DFT results

When SrAg2SiS3Se in P1 is calculated with r²SCAN, the crystal density is 4.615 g/cm3, the mean distance to the closest neighbouring atom is 2.370 Å, the a-axis lattice constant is 6.167 Å, the unit cell dimension b is 6.189 Å, the unit-cell edge length c is 6.190 Å and the Sr-site bond length averaged over the 8 nearest neighbours is 3.245 Å.
We ran r²SCAN on ZnCd₂S₃ in P-3m1 and found that its crystal density is 5.660 g/cm3, its mean distance to the closest neighbouring atom is 2.638 Å, its a-axis lattice constant is 3.757 Å, its unit-cell edge length c is 9.274 Å and its Zn-site bond length averaged over the 6 nearest neighbours is 2.576 Å.
We ran r²SCAN on Sr₄MgO₅ in I4/mmm and found that its crystal density is 4.742 g/cm3, its mean distance to the closest neighbouring atom is 2.346 Å, its a-axis lattice constant is 3.582 Å, its unit-cell edge length c is 24.83 Å and its Mg-site bond length averaged over the 6 nearest neighbours is 2.403 Å.
We ran r²SCAN on Ta3PdZn2 in P4/mmm and found that its crystal density is 13.64 g/cm3, its mean distance to the closest neighbouring atom is 2.799 Å, its a-axis lattice constant is 2.826 Å, its unit-cell edge length c is 11.89 Å and its Pd-site bond length averaged over the 12 nearest neighbours is 2.842 Å.
We ran r²SCAN+rVV10 on Hf₂SnS₆ in C2/m and found that its crystal density is 5.409 g/cm3, its mean distance to the closest neighbouring atom is 2.527 Å, its a-axis lattice constant is 13.39 Å, its unit cell dimension b is 3.635 Å, its unit-cell edge length c is 8.731 Å and its angle β between the conventional lattice vectors a and c is 105.1 deg.
When TiNb in Fd-3m is calculated with r²SCAN, the crystal density is 6.667 g/cm3, the mean distance to the closest neighbouring atom is 2.835 Å, the a-axis lattice constant is 6.546 Å and the Ti-site bond length averaged over the 8 nearest neighbours is 2.835 Å.
We ran r²SCAN on ScZnGa2 in R-3m and found that its crystal density is 5.870 g/cm3, its mean distance to the closest neighbouring atom is 2.600 Å, its a-axis lattice constant is 4.107 Å, its unit-cell edge length c is 14.52 Å and its Zn-site bond length averaged over the 6 nearest neighbours is 2.520 Å.
When Y₃CoZn₂ in P4/mmm is calculated with GGA-PBEsol, the crystal density is 6.158 g/cm3, the mean distance to the closest neighbouring atom is 2.958 Å, the a-axis lattice constant is 3.425 Å, the unit-cell edge length c is 10.49 Å and the Co-site bond length averaged over the 8 nearest neighbours is 2.899 Å.
When L12 Pt₃Ag ((001) plane strained biaxially by +1.6%) is calculated with r²SCAN, the crystal density is 18.26 g/cm3, the mean distance to the closest neighbouring atom is 2.797 Å, the min. Ag–1NN distance is 2.797 Å, the distance from Ag to its farthest first-shell neighbor is 2.851 Å and the relative change in the (001) interplanar spacing is -2.304 %.
We ran r²SCAN on LaInSiGe in P3m1 and found that its crystal density is 6.017 g/cm3, its mean distance to the closest neighbouring atom is 2.764 Å, its a-axis lattice constant is 4.384 Å, its unit-cell edge length c is 11.75 Å, its mean nearest-neighbour (NN) distance of silicon for a coordination number of 3 is 2.594 Å and its mean nearest-neighbour (NN) distance of germanium for a coordination number of 3 is 2.612 Å.
When InGa3Sb4 in P3m1 is calculated with r²SCAN, the crystal density is 5.530 g/cm3, the mean distance to the closest neighbouring atom is 2.682 Å, the a-axis lattice constant is 4.398 Å, the unit-cell edge length c is 14.54 Å and the Sb-site bond length averaged over the 4 nearest neighbours is 2.706 Å.
When PdIn₂F₆ in Fm-3m is calculated with r²SCAN, the crystal density is 4.805 g/cm3, the mean distance to the closest neighbouring atom is 2.165 Å, the a-axis lattice constant is 8.537 Å and the In-site bond length averaged over the 12 nearest neighbours is 3.026 Å.
When CuMg2AlS4 in I-4 is calculated with HSE, the crystal density is 2.690 g/cm3, the mean distance to the closest neighbouring atom is 2.321 Å, the a-axis lattice constant is 5.492 Å, the unit-cell edge length c is 10.94 Å and the Mg-site bond length averaged over the 4 nearest neighbours is 2.446 Å.
We ran r²SCAN on MgAg₂SiS₄ in I-4 and found that its crystal density is 3.811 g/cm3, its mean distance to the closest neighbouring atom is 2.279 Å, its a-axis lattice constant is 5.704 Å, its unit-cell edge length c is 10.62 Å and its Si-site bond length averaged over the 4 nearest neighbours is 2.133 Å.
We ran HSE on Cu₂HgCl₃I in P1 and found that its crystal density is 4.813 g/cm3, its mean distance to the closest neighbouring atom is 2.418 Å, its a-axis lattice constant is 5.823 Å, its unit cell dimension b is 5.824 Å, its unit-cell edge length c is 6.772 Å and its mean nearest-neighbour (NN) distance of chlorine for a coordination number of 3 is 2.436 Å.
We ran r²SCAN+D3(BJ) on Al4Se3SH4 in P1 and found that its crystal density is 2.549 g/cm3, its mean distance to the closest neighbouring atom is 1.843 Å, its a-axis lattice constant is 3.695 Å, its unit cell dimension b is 6.396 Å, its mean nearest-neighbour (NN) distance of selenium for a coordination number of 3 is 2.435 Å and its mean nearest-neighbour (NN) distance of sulfur for a coordination number of 3 is 2.331 Å.
In the lab, Ti2GaN (hexagonal, P63/mmc) shows a density of 5.75 g/cm³ (calculated from lattice parameters). When Ti₂GaN in R3m is calculated with r²SCAN, the crystal density is 5.771 g/cm3, the mean distance to the closest neighbouring atom is 2.249 Å, the a-axis lattice constant is 2.985 Å, the unit-cell edge length c is 20.08 Å and the shortest Ga–X distance (X any atom) is 2.773 Å.
When ordered W₀.₅Mo₀.₅Ru in Cmmm is calculated with r²SCAN, the crystal density is 13.65 g/cm3, the mean distance to the closest neighbouring atom is 2.733 Å, the a-axis lattice constant is 5.549 Å, the unit cell dimension b is 7.606 Å, the unit-cell edge length c is 2.778 Å and the Ru-site bond length averaged over the 12 nearest neighbours is 2.747 Å.
In the lab, CuAlS2 (I-42d) shows a density of 3.47 g/cm³ (chalcopyrite) and a = 5.323, c = 10.44 Å (chalcopyrite, 298 K). We ran HSE on chalcopyrite CuAlS2 in I-42d and found that its crystal density is 3.437 g/cm3, its mean distance to the closest neighbouring atom is 2.280 Å, its a-axis lattice constant is 5.341 Å, its unit-cell edge length c is 10.48 Å and its mean nearest-neighbour (NN) distance of sulfur for a coordination number of 4 is 2.298 Å.
We ran r²SCAN on Tl₃H₂F in I4/mmm and found that its crystal density is 7.902 g/cm3, its mean distance to the closest neighbouring atom is 2.337 Å, its a-axis lattice constant is 3.695 Å and its Tl-site bond length averaged over the 6 nearest neighbours is 2.821 Å.
When CoBiS₄ in C2/m is calculated with r²SCAN+rVV10, the crystal density is 5.481 g/cm3, the mean distance to the closest neighbouring atom is 2.344 Å, the a-axis lattice constant is 11.00 Å, the unit cell dimension b is 3.560 Å, the unit-cell edge length c is 6.243 Å and the angle β between the conventional lattice vectors a and c is 100.8 deg.
When In₂Ga₂AsBi₃ in Pmm2 is calculated with r²SCAN, the crystal density is 6.814 g/cm3, the mean distance to the closest neighbouring atom is 2.717 Å, the a-axis lattice constant is 4.493 Å, the unit cell dimension b is 4.515 Å, the unit-cell edge length c is 12.86 Å and the Bi-site bond length averaged over the 4 nearest neighbours is 2.814 Å.
We ran r²SCAN on TiRuCoP₂ in I-4m2 and found that its crystal density is 6.899 g/cm3, its mean distance to the closest neighbouring atom is 2.335 Å, its a-axis lattice constant is 3.717 Å, its unit-cell edge length c is 9.399 Å and its Ti-site bond length averaged over the 16 nearest neighbours is 2.919 Å.
Experiment gives ZnO (Fm-3m) a density of 6.91 g/cm³ (rock salt) and a = 4.275 Å (rocksalt, high-pressure phase, X-ray diffraction). We ran r²SCAN+D3(BJ) on rock-salt ZnO in Fm-3m and found that its crystal density is 7.034 g/cm3, its mean distance to the closest neighbouring atom is 2.126 Å, its a-axis lattice constant is 4.251 Å and its Zn-site bond length averaged over the 2 nearest neighbours is 2.126 Å.